Y4CSeS2 (#10), phosphorus on the selenium site, doped with 25% phosphorus; r2SCAN; density of states within about 0.4 eV of the Fermi level: 0.266 states/eV per atom
NiAu3As8 (#148); PBEsol; bulk modulus: 113 GPa
Ge13C (#119), gallium on the germanium site (site 4 of 7), on 1 of 26 sublattice sites; PET-OMat-S (machine-learned potential); substitution energy: 0.18 eV
Co2PdPtNi5 (#8); HSE06 (remark: doubtful: the cell isn't fully relaxed); theoretical band gap: 0.00 eV
CdZn3SnO6 (#160), neutral cadmium antisite on the zinc site (site 3 of 3), relative to the pure elements, supercell of 33 atoms; AM05 (remark: doubtful: it includes the strain energy of another functional's geometry); formation energy: 0.54 eV
Sb2S2Te (#166), 2D form, 3 layers thick; HSE06+D3; electron affinity: 4.76 eV
SrEuCa12 (#148); r2SCAN; magnetic moment: 0.57 μB/atom
Sn2Si6C7Ge (#8), neutral tin vacancy defect (site 2 of 2), relative to the pure elements, supercell of 32 atoms; PBEsol; formation energy: 3.71 eV
Ba3ZnN2O (P4/mmm), (110) surface, 14.4 Å film; LDA (remark: doubtful: it includes the strain energy of another functional's geometry); surface energy: 0.56 J/m2
Sr2Rh4Sn3Bi (#115), neutral strontium vacancy defect, relative to the pure elements, supercell of 30 atoms; PBEsol; formation energy: 3.49 eV
NbV4Pt5 (P4/mmm), Fe substituting for Pt (site 3 of 3), 20% Fe; PBEsol+DMFT; largest lasting moment of a d shell in the paramagnet: 0.437 μB; largest instantaneous moment of a d shell: 1.958 μB
Al2S2ClBr (#8), nitrogen on the sulfur site (site 2 of 2), on 1 of 12 sublattice sites; r2SCAN+rVV10; substitution energy: 2.35 eV
CrPt6Au (#123), neutral hydrogen interstitial, 32 atoms per supercell; r2SCAN; density of states within about 0.4 eV of the Fermi level: 1.003 states/eV per atom; spin polarisation near the Fermi level: 26.74 %; net spin moment of the cell: 11.18 μB; largest spin moment on one atom: 2.927 μB
RuNi3Si4 (#146); HSE06; density of states within about 0.4 eV of the Fermi level: 0.216 states/eV per atom
PbPo (Fm-3m), (110) surface, 9.3 Å film; r2SCAN+rVV10; electron affinity: 3.95 eV
TiVMo2N4 (#187); TM (remark: doubtful: it includes the strain energy of another functional's geometry); formation energy: -0.98 eV/atom
Pd2Ni12Ge7 (#174), neutral nickel antisite on the germanium site (site 1 of 3), relative to the pure elements, supercell of 42 atoms; PET-OMat-S (machine-learned potential); formation energy: 1.78 eV
AgBS2, (001)-cut slab, approximately 9 Å thick, indexed in the ordered unit cell, with O on the outermost S sites; TASK; ionization potential: 6.32 eV
Ti2Te3 (#148), phosphorus on the tellurium site, on 1 of 18 sublattice sites; LDA (remark: doubtful: it includes the strain energy of another functional's geometry); substitution energy: 0.03 eV
RhPt (P4/nmm), (110) surface, 7.7 Å film; r2SCAN; density of states within about 0.2 eV of the Fermi level: 1.597 states/eV per atom
RhPt4(1 1 0) surface (#87), 13.1 Å slab; SOGGA; density of states within about 0.2 eV of the Fermi level: 1.830 states/eV per atom
BaCdOPo (P63mc), neutral Ba interstitial, 32-atom cell, from the pure elements; HSE06 (remark: doubtful: it includes the strain energy of another functional's geometry); formation energy: 2.37 eV
ScHf4Rh5 (#123); PET-MAD-S 1.6 (machine-learned potential); elastic constant C44: 41.12 GPa; Poisson's ratio (Hill average): 0.414; longitudinal speed of sound in a polycrystal: 3.909 km/s; transverse speed of sound in a polycrystal: 1.495 km/s; elastic Debye temperature: 195.3 K
Ta4Cr7Mo (#10), far configuration; HISS; density of states within about 0.4 eV of the Fermi level: 0.520 states/eV per atom